Calculated properties

We ran r2SCAN+rVV10//rev-vdW-DF2 on CH3CH2CH2CH3/θ-CuAl2(001) (Al-terminated) (remark: the same calculation in rev-vdW-DF2 missed its lab check on binding energies) and found that its Gibbs free energy change on adsorption (harmonic) at 200 °C and 10 Pa is 0.76 eV, its Gibbs free energy change on adsorption (harmonic) at 300 °C and 10 Pa is 0.98 eV and its Gibbs free energy change on adsorption (harmonic) at 400 °C and 10 Pa is 1.19 eV.
When surface-bound cyclohexa-1,3-diene on the (110) facet of W (chd: 1,3-cyclohexadiene) is calculated with rev-vdW-DF2 (remark: this method missed its lab check on binding energies), the Gibbs free energy change on adsorption (harmonic) at 200 °C and 10 Pa is -1.42 eV, the Gibbs free energy change on adsorption (harmonic) at 300 °C and 10 Pa is -1.13 eV and the Gibbs free energy change on adsorption (harmonic) at 400 °C and 10 Pa is -0.84 eV.
When AlH2(dmap) adsorbed on Cu(111) (dmap: 1-dimethylamino-2-propoxide) is calculated with RPBE//rev-vdW-DF2 (remark: the same calculation in rev-vdW-DF2 missed its lab check on binding energies; some starts fell apart, so it may be short-lived), the Gibbs free energy change on adsorption (harmonic) at 200 °C and 10 Pa is 0.79 eV, the Gibbs free energy change on adsorption (harmonic) at 300 °C and 10 Pa is 1.06 eV and the Gibbs free energy change on adsorption (harmonic) at 400 °C and 10 Pa is 1.33 eV.
We ran RPBE//rev-vdW-DF2 on SiH3N(CH3)2 adsorbed on Mo(111) (remark: the same calculation in rev-vdW-DF2 missed its lab check on binding energies; some starts fell apart, so it may be short-lived) and found that its Gibbs free energy change on adsorption (harmonic) at 200 °C and 10 Pa is 0.15 eV, its Gibbs free energy change on adsorption (harmonic) at 300 °C and 10 Pa is 0.43 eV and its Gibbs free energy change on adsorption (harmonic) at 400 °C and 10 Pa is 0.71 eV.
We ran optB88-vdW//rev-vdW-DF2 on NO adsorbed on Mo/Si-terminated tetragonal MoSi2(110) (remark: the same calculation in rev-vdW-DF2 missed its lab check on binding energies; some starts fell apart, so it may be short-lived) and found that its Gibbs free energy change on adsorption (harmonic) at 200 °C and 10 Pa is -1.91 eV, its Gibbs free energy change on adsorption (harmonic) at 300 °C and 10 Pa is -1.65 eV and its Gibbs free energy change on adsorption (harmonic) at 400 °C and 10 Pa is -1.39 eV.
When SiH3F on Si-terminated CoSi2(111) is calculated with r2SCAN+rVV10//rev-vdW-DF2 (remark: the same calculation in rev-vdW-DF2 missed its lab check on binding energies), the Gibbs free energy change on adsorption (harmonic) at 200 °C and 10 Pa is 0.79 eV, the Gibbs free energy change on adsorption (harmonic) at 300 °C and 10 Pa is 0.99 eV and the Gibbs free energy change on adsorption (harmonic) at 400 °C and 10 Pa is 1.19 eV.
When O3 adsorbed on the Ru(10-15) surface is calculated with r2SCAN+rVV10//rev-vdW-DF2 (remark: the same calculation in rev-vdW-DF2 missed its lab check on binding energies; some starts fell apart, so it may be short-lived), the Gibbs free energy change on adsorption (harmonic) at 200 °C and 10 Pa is -3.21 eV, the Gibbs free energy change on adsorption (harmonic) at 300 °C and 10 Pa is -2.97 eV and the Gibbs free energy change on adsorption (harmonic) at 400 °C and 10 Pa is -2.74 eV.
We ran RPBE//rev-vdW-DF2 on CH3NH2 on Al-terminated Al3Ti(110) (remark: the same calculation in rev-vdW-DF2 missed its lab check on binding energies) and found that its Gibbs free energy change on adsorption (harmonic) at 200 °C and 10 Pa is 0.67 eV, its Gibbs free energy change on adsorption (harmonic) at 300 °C and 10 Pa is 0.91 eV and its Gibbs free energy change on adsorption (harmonic) at 400 °C and 10 Pa is 1.15 eV.
We ran RPBE//rev-vdW-DF2 on adsorbed cyclo[C(CH2)CHCHCHCH] on the Si-terminated PtSi(011) surface (axes b < a < c) (remark: the same calculation in rev-vdW-DF2 missed its lab check on binding energies) and found that its Gibbs free energy change on adsorption (harmonic) at 200 °C and 10 Pa is -0.21 eV, its Gibbs free energy change on adsorption (harmonic) at 300 °C and 10 Pa is 0.07 eV and its Gibbs free energy change on adsorption (harmonic) at 400 °C and 10 Pa is 0.36 eV.
When adsorbed SiHCl3 on the Si-terminated (011) facet of IrSi (axes chosen so that b < a < c) is calculated with r2SCAN+rVV10//rev-vdW-DF2 (remark: the same calculation in rev-vdW-DF2 missed its lab check on binding energies), the Gibbs free energy change on adsorption (harmonic) at 200 °C and 10 Pa is 0.63 eV, the Gibbs free energy change on adsorption (harmonic) at 300 °C and 10 Pa is 0.87 eV and the Gibbs free energy change on adsorption (harmonic) at 400 °C and 10 Pa is 1.10 eV.
When HF adsorbed on NiSi(111) exposing both Ni and Si atoms is calculated with rev-vdW-DF2 (remark: this method missed its lab check on binding energies), the Gibbs free energy change on adsorption (harmonic) at 200 °C and 10 Pa is 0.70 eV, the Gibbs free energy change on adsorption (harmonic) at 300 °C and 10 Pa is 0.88 eV and the Gibbs free energy change on adsorption (harmonic) at 400 °C and 10 Pa is 1.07 eV.
When adsorbed CH3C(CH3)O on Si–Ti-terminated C54-TiSi2(131) (lattice constants ordered a < b < c) is calculated with rev-vdW-DF2 (remark: this method missed its lab check on binding energies), the Gibbs free energy change on adsorption (harmonic) at 200 °C and 10 Pa is -0.59 eV, the Gibbs free energy change on adsorption (harmonic) at 300 °C and 10 Pa is -0.30 eV and the Gibbs free energy change on adsorption (harmonic) at 400 °C and 10 Pa is -0.02 eV.
When NO adsorbed on Si-terminated tetragonal WSi2(112) is calculated with optB88-vdW//rev-vdW-DF2 (remark: the same calculation in rev-vdW-DF2 missed its lab check on binding energies; the surface itself rearranges), the Gibbs free energy change on adsorption (harmonic) at 200 °C and 10 Pa is -1.43 eV, the Gibbs free energy change on adsorption (harmonic) at 300 °C and 10 Pa is -1.16 eV and the Gibbs free energy change on adsorption (harmonic) at 400 °C and 10 Pa is -0.90 eV.
We ran optB88-vdW//rev-vdW-DF2 on Al(C2H5)2F adsorbed on RhAl(110) exposing both Al and Rh atoms (remark: the same calculation in rev-vdW-DF2 missed its lab check on binding energies) and found that its Gibbs free energy change on adsorption (harmonic) at 200 °C and 10 Pa is -0.41 eV, its Gibbs free energy change on adsorption (harmonic) at 300 °C and 10 Pa is -0.10 eV and its Gibbs free energy change on adsorption (harmonic) at 400 °C and 10 Pa is 0.19 eV.
We ran RPBE//rev-vdW-DF2 on MeCpH adsorbed on Ir(211) (MeCpH: 1-methylcyclopentadiene) (remark: the same calculation in rev-vdW-DF2 missed its lab check on binding energies) and found that its Gibbs free energy change on adsorption (harmonic) at 200 °C and 10 Pa is -0.47 eV, its Gibbs free energy change on adsorption (harmonic) at 300 °C and 10 Pa is -0.17 eV and its Gibbs free energy change on adsorption (harmonic) at 400 °C and 10 Pa is 0.13 eV.
When SiHI3 adsorbed on CoSi(100) exposing both Co and Si atoms is calculated with RPBE//rev-vdW-DF2 (remark: the same calculation in rev-vdW-DF2 missed its lab check on binding energies; an adsorbate has partly split; some starts fell apart, so it may be short-lived), the Gibbs free energy change on adsorption (harmonic) at 200 °C and 10 Pa is 0.13 eV, the Gibbs free energy change on adsorption (harmonic) at 300 °C and 10 Pa is 0.41 eV and the Gibbs free energy change on adsorption (harmonic) at 400 °C and 10 Pa is 0.67 eV.
We ran rev-vdW-DF2 on Rh(CH2CHCH2)(CO)2 adsorbed on the Rh(111) surface (remark: this method missed its lab check on binding energies) and found that its Gibbs free energy change on adsorption (harmonic) at 200 °C and 10 Pa is -1.83 eV, its Gibbs free energy change on adsorption (harmonic) at 300 °C and 10 Pa is -1.54 eV and its Gibbs free energy change on adsorption (harmonic) at 400 °C and 10 Pa is -1.25 eV.
When CH3C(CH2)NC(CH3)NC(CH3)CH3 adsorbed on Ni-terminated δ-Ni2Si(100) (axes b < a < c) is calculated with optB88-vdW//rev-vdW-DF2 (remark: the same calculation in rev-vdW-DF2 missed its lab check on binding energies), the Gibbs free energy change on adsorption (harmonic) at 200 °C and 10 Pa is -1.17 eV, the Gibbs free energy change on adsorption (harmonic) at 300 °C and 10 Pa is -0.82 eV and the Gibbs free energy change on adsorption (harmonic) at 400 °C and 10 Pa is -0.48 eV.
We ran rev-vdW-DF2 on Al(CH3)2Br on Al-terminated Al3Ta(110) (remark: this method missed its lab check on binding energies) and found that its Gibbs free energy change on adsorption (harmonic) at 200 °C and 10 Pa is -0.16 eV, its Gibbs free energy change on adsorption (harmonic) at 300 °C and 10 Pa is 0.13 eV and its Gibbs free energy change on adsorption (harmonic) at 400 °C and 10 Pa is 0.41 eV.
When SiH4 on Si-terminated TaSi2(10-12) is calculated with r2SCAN+rVV10//rev-vdW-DF2 (remark: the same calculation in rev-vdW-DF2 missed its lab check on binding energies; some starts fell apart, so it may be short-lived), the Gibbs free energy change on adsorption (harmonic) at 200 °C and 10 Pa is 0.25 eV, the Gibbs free energy change on adsorption (harmonic) at 300 °C and 10 Pa is 0.50 eV and the Gibbs free energy change on adsorption (harmonic) at 400 °C and 10 Pa is 0.74 eV.
When the Cl adatom on Si-terminated TiSi(210) (lattice parameters b < c < a) is calculated with rev-vdW-DF2 (remark: this method missed its lab check on binding energies), the Gibbs free energy change on adsorption (harmonic) at 200 °C and 10 Pa is -2.77 eV, the Gibbs free energy change on adsorption (harmonic) at 300 °C and 10 Pa is -2.57 eV and the Gibbs free energy change on adsorption (harmonic) at 400 °C and 10 Pa is -2.37 eV.
When Al(dmap)(CH3)2 adsorbed on Ni(111) (dmap: 1-dimethylamino-2-propoxide) is calculated with optB88-vdW//rev-vdW-DF2 (remark: the same calculation in rev-vdW-DF2 missed its lab check on binding energies), the Gibbs free energy change on adsorption (harmonic) at 200 °C and 10 Pa is 0.00 eV, the Gibbs free energy change on adsorption (harmonic) at 300 °C and 10 Pa is 0.28 eV and the Gibbs free energy change on adsorption (harmonic) at 400 °C and 10 Pa is 0.56 eV.
When I adatom on Al-terminated RuAl(100) is calculated with RPBE//rev-vdW-DF2 (remark: the same calculation in rev-vdW-DF2 missed its lab check on binding energies), the Gibbs free energy change on adsorption (harmonic) at 200 °C and 10 Pa is -1.78 eV, the Gibbs free energy change on adsorption (harmonic) at 300 °C and 10 Pa is -1.57 eV and the Gibbs free energy change on adsorption (harmonic) at 400 °C and 10 Pa is -1.37 eV.
When NbI5 on Si-terminated NbSi2(10-12) is calculated with r2SCAN+rVV10//rev-vdW-DF2 (remark: the same calculation in rev-vdW-DF2 missed its lab check on binding energies; some starts fell apart, so it may be short-lived), the Gibbs free energy change on adsorption (harmonic) at 200 °C and 10 Pa is -2.16 eV, the Gibbs free energy change on adsorption (harmonic) at 300 °C and 10 Pa is -1.87 eV and the Gibbs free energy change on adsorption (harmonic) at 400 °C and 10 Pa is -1.58 eV.